Calculated properties

formula & case & functional & remark & lattice thermal conductivity κL at 200 K [W/(m K)] & lattice thermal conductivity κL at 400 K [W/(m K)] & lattice thermal conductivity κL at 600 K [W/(m K)] \\
\hline
β-Ga₂O₃ & Ce substituting for Ga (CeGa), octahedral Ga site, +1 charge state, free-carrier scattering neglected, defect concentration 1×10²⁰ cm⁻³, directionally averaged & PBEsol (partly with r2SCAN force constants) + T-matrix and Boltzmann transport & the same calculation in r2SCAN missed its lab check on dopants that give free carriers; the defect's scattering is probably a little low & 17.3 & 9.30 & 6.51 \\